We ran r2SCAN ΔSCF on r2SCAN+rVV10 geometries on a surface O atom (bonded to H and La, and to Al of the adsorbate; donating an H bond to O; 0.4 Å above the adsorbate-free surface's top heavy atom) beside the adsorbed product of the step O-H* + O-AlEt2* → (O)2AlEt* + C2H6 (earlier: AlEt3 monomer binds at O-H and loses Et as C2H6) on hydroxyl-terminated hexagonal La2O3(0001) with a surface OH density of 10.0 nm⁻² (adsorption density 0.83 nm⁻²) (remark: its lab check passed, but had no case like this; one of several forms of this termination; the surface is metastable, as it has a lower form; the substrate's O line converged slowly; the product may have lower forms) and found that its ΔBE_initial(O 1s) vs. substrate peak is 1.04 eV.